Sc$_2$ZrTaN$_4$ [#10], +1.5% uniaxial strain along [001]; PET-OMat-S (machine-learned potential); E$_{strain}$: 2.717 meV atom⁻¹; tension-positive uniaxial stress: 5.173 GPa
Sc$_2$O$_3$ [#61], +3.6% biaxial strain in the (100) plane, other dimensions held; HSE06; m$_e$*: 2.64 m0
LiAg2Cl3 [Fmmm]; DD-RSH-CAM; calculated E$_g$: 4.0 eV
C$_2$N$_2$Te$_2$Se [#62], at 1 GPa; LDA; m$_e$*: 0.52 m0
Mg4ZnSe5 [R-3m], on the lattice of Cd4ZnSe5; r2SCAN; average nearest-neighbour interatomic distance: 2.802 Å; average of the 6 shortest interatomic distances from the Mg site: 2.821 Å
InMoN$_2$ [#166]; PET-OMAD-S (machine-learned potential) (remark: without LO-TO splitting); highest optical phonon frequency at Γ: 526 cm^-1
Ba$_2$CuInO$_3$S [#129], +4.5% shear strain between [110] and [001]; HSE06; 50th-percentile optical transition energy: 7.781 eV
CdS [#160], -1.5% uniaxial strain along [1-100]; HSE06; unit cell dimension c: 51.08 Å; ρ$_{calc}$: 4.717 g/cm^3; average nearest-neighbour interatomic distance: 2.543 Å; minimum distance from S to its nearest neighbors: 2.542 Å; d$_{max}$ from S to its first coordination shell: 2.553 Å; mean ε$_{trans}$: 0.527 % [measured: unstrained CdS (hexagonal, P63mc): density = 4.82 g/cm³ (298 K)]
ZrSnPt$_2$Se$_8$ [#10]; r²SCAN+rVV10; cell length a: 5.979 Å; length of lattice vector b: 3.776 Å; unit cell dimension c: 12.67 Å; ρ$_{calc}$: 7.151 g/cm^3; average nearest-neighbour interatomic distance: 2.563 Å
Cd$_5$HgO$_6$ [#12], -0.8% biaxial strain in the (001) plane; PBEsol; D(E) averaged from about 0.4 eV below to about 0.4 eV above E$_F$: 0.287 states/eV per atom; E$_{strain}$: 1.063 meV atom⁻¹; average in-plane normal stress (+ tensile, − compressive): -1.459 GPa
Hg$_3$SSe$_2$ [#156]; r2SCAN; mean atomic volume: 28 Å³ per atom
MoPt4Se10 [C2/m]; r²SCAN+rVV10; mean atomic volume: 22 Å³ per atom
BiZnPTe [#166], on the lattice of YZnPTe; r²SCAN+D3(BJ); average nearest-neighbour interatomic distance: 2.727 Å; average of the 6 shortest interatomic distances from the Bi site: 3.022 Å
Ca$_2$CdO$_2$I$_2$ [#12]; LAK; strong optical absorption onset E$_{onset}$ at 10 μm⁻¹: 4.215 eV; spectral reflectance at 589 nm: 13.11 %; optical constant n at 589 nm: 2.135; 589 nm extinction coefficient: 0.000; optical constant n at 193 nm: 2.493; 193 nm extinction coefficient: 1.655
CoPtBr$_6$ [#12], spins alternating (001) planes; r²SCAN+rVV10; ρ$_{calc}$: 5.433 g/cm^3; average nearest-neighbour interatomic distance: 2.493 Å
Ga2AlTe4 [P1]; WC (remark: doubtful: it includes the strain energy of another functional's geometry); energy relative to the I-42m ordering: 9.638 meV atom⁻¹